{"compound": "I-42d CuBS2(110) on C2/c Y2SiO5(20-1)", "method": "r2SCAN+rVV10", "W_sep [J/m^2]": 0.720, "minimum interfacial distance [Å]": 1.41, "interfacial dipole [eV]": 0.842}
{"compound": "P-6m2 MoC(10-11) on P6/mmm Li3N(10-10), fit 2", "method": "r2SCAN+rVV10", "remark": "this method failed a lab check: work of separation", "W_sep [J/m^2]": 1.63}
{"compound": "cubic LaPd3(111) contact on tetragonal Ba2HfS4(001)", "method": "r2SCAN+rVV10 with HSE06 band edges", "remark": "this method failed a lab check: a barrier's change between two metals on one substrate", "Schottky barrier height for electrons [eV]": -0.334, "Schottky barrier height for holes [eV]": 1.96}
{"compound": "Fm-3m Ar(111) on Cmcm CaPtO3(010), fit 2", "method": "r2SCAN+rVV10 with HSE06 band edges", "valence band discontinuity ΔEv (positive if higher in the film) [eV]": -8.51, "conduction band discontinuity ΔEc (positive if higher in the film) [eV]": -1.21}
{"compound": "hexagonal CdSe(0001)B covered by orthorhombic SrCaSn(001), fit 2", "method": "r2SCAN+rVV10 with HSE06 band edges", "valence band discontinuity ΔEv (positive if higher in the film) [eV]": 1.80, "conduction band discontinuity ΔEc (positive if higher in the film) [eV]": 0.966}
{"compound": "C2/m BaBiO3(111) on R-3m RbErS2(10-14)", "method": "r2SCAN+rVV10", "W_sep [J/m^2]": 1.03, "minimum interfacial distance [Å]": 1.68, "interfacial dipole [eV]": 0.00749}
{"compound": "junction between MgS and HgxMg1−xS (x = 0.125) grown on GaAs(110)", "method": "HSE06+SOC", "conduction band discontinuity ΔEc (positive if higher in the second layer) [eV]": -0.690, "valence band discontinuity ΔEv (positive if higher in the first layer) [eV]": -0.420, "theoretical band gap of the first layer [eV]": 4.53, "theoretical band gap of the second layer [eV]": 3.42}
{"compound": "hexagonal NdGa2(10-12) contact on monoclinic BiSe2(100)", "method": "r2SCAN+rVV10 with HSE06 band edges", "remark": "this method failed a lab check: a barrier's change between two metals on one substrate; 4f levels left out", "Schottky barrier height for holes [eV]": 1.06}
{"compound": "hexagonal Zr(10-10) on TiSi2(010) (Cmcm)", "method": "r2SCAN+rVV10", "W_sep [J/m^2]": 4.58, "minimum interfacial distance [Å]": 2.67, "contact potential Vc [eV]": -1.43}
{"compound": "β-Ta2N(0001) on rhombohedral LaAlO3(0001)", "method": "r2SCAN+rVV10", "minimum interfacial distance [Å]": 1.97}
{"compound": "junction between InxGa1−xAs (x = 0.3125) and GaAs grown on GaAs(001)", "method": "HSE06+SOC", "conduction band discontinuity ΔEc (positive if higher in the second layer) [eV]": 0.288, "valence band discontinuity ΔEv (positive if higher in the first layer) [eV]": 0.138, "theoretical band gap of the first layer [eV]": 0.878, "theoretical band gap of the second layer [eV]": 1.30}
{"compound": "P21/c Co2Al9(001) on I4/mmm Ba2ZnN2(110)", "method": "r2SCAN+rVV10", "minimum interfacial distance [Å]": 1.90, "interfacial dipole [eV]": 2.26}